Computed values

Hf3Te2 [#139], 2D sheet, 2-layer | LDA | density of states within about 0.2 eV of the Fermi level: 0.510 states/eV per atom
Mg4In5Ga [P-1] | PBEsol | density of states within about 0.2 eV of the Fermi level: 0.371 states/eV per atom | shear modulus (Hill average): 13.70 GPa | Young's modulus (Hill average): 37.36 GPa | Poisson's ratio (Hill average): 0.364 | longitudinal speed of sound in a polycrystal: 3.410 km/s | transverse speed of sound in a polycrystal: 1.577 km/s
SrCu3, (11-20) film, about 10 Å thick, with Zn for the outermost Cu | r2SCAN (remark: doubtful) | density of states within about 0.2 eV of the Fermi level: 0.406 states/eV per atom
IrRh2Ni2Al5 (11-20) [#160], 6.2 Å thick film | HSE06 (remark: doubtful) | density of states within about 0.2 eV of the Fermi level: 0.365 states/eV per atom
Ni7Al [I4/mmm] | HSE06 | density of states within about 0.2 eV of the Fermi level: 0.245 states/eV per atom | spin polarisation near the Fermi level: -8.30 % | largest spin moment on one atom: 1.006 μB
Ba6Pd2Zn [#162] | r2SCAN | density of states within about 0.2 eV of the Fermi level: 0.558 states/eV per atom
MgLaPd2Ge2 [P-3m1], (10-10) surface, 15.0 Å film | r2SCAN | density of states within about 0.2 eV of the Fermi level: 0.524 states/eV per atom
TiRu3P2 (010) [#26], 13.6 Å thick film | r2SCAN | density of states within about 0.2 eV of the Fermi level: 0.425 states/eV per atom
ScPtNiGa [P63mc], (10-10) surface, 3.6 Å film | r2SCAN (remark: doubtful) | density of states within about 0.2 eV of the Fermi level: 0.675 states/eV per atom
Sc2TiB6 (10-10) [#191], 9.3 Å thick film | r2SCAN+D3(BJ)-ATM | density of states within about 0.2 eV of the Fermi level: 0.293 states/eV per atom
NaZrS2 [#166] | r2SCAN | density of states within about 0.2 eV of the Fermi level: 0.405 states/eV per atom | mean Fermi velocity: 5.058 10⁵ m/s
Ta4Ga2N (100) [#55], 7.2 Å thick film | r2SCAN | density of states within about 0.2 eV of the Fermi level: 0.662 states/eV per atom
RuB2, film, in (100) orientation,, thickness ~10 Å, Fe replacing the outermost Ru atoms | PBEsol | density of states within about 0.2 eV of the Fermi level: 0.386 states/eV per atom
Sc3Se2S (001) [#71], 22.8 Å thick film | HISS | density of states within about 0.2 eV of the Fermi level: 0.356 states/eV per atom
Ni2InGa2 (10-10) [#164], 11.0 Å thick film | mBEEF | density of states within about 0.2 eV of the Fermi level: 0.441 states/eV per atom
WIr2Ga (110) [#123], 8.0 Å thick film | r2SCAN+SOC | density of states within about 0.2 eV of the Fermi level: 0.612 states/eV per atom
YPo [Fm-3m] | PBEsol | density of states within about 0.2 eV of the Fermi level: 0.672 states/eV per atom | mean Fermi velocity: 6.877 10⁵ m/s
Fe4CoPd2Ni [P4mm] | r2SCAN | density of states within about 0.2 eV of the Fermi level: 0.618 states/eV per atom | spin polarisation near the Fermi level: -58.15 % | largest spin moment on one atom: 3.191 μB
FeCo2 [C2/m], (001) surface, 7.9 Å film | WC | density of states within about 0.2 eV of the Fermi level: 1.077 states/eV per atom | spin polarisation near the Fermi level: -64.62 % | largest spin moment on one atom: 2.540 μB
WMo2O6 [P42/mnm], (100) surface, 9.8 Å film | HSE03 | density of states within about 0.2 eV of the Fermi level: 0.252 states/eV per atom
YRh3P [#107] | SG4 | density of states within about 0.2 eV of the Fermi level: 0.562 states/eV per atom
Mg3Ag2Ga4Al2 [P-3m1], (10-10) surface, 7.6 Å film | HSE06 | density of states within about 0.2 eV of the Fermi level: 0.336 states/eV per atom
MgCu2Zn4 [I4/mmm] | r2SCAN | density of states within about 0.2 eV of the Fermi level: 0.295 states/eV per atom
Mg4In3Ga [P4/mmm], (110) surface, 9.1 Å film | HSE12 | density of states within about 0.2 eV of the Fermi level: 0.360 states/eV per atom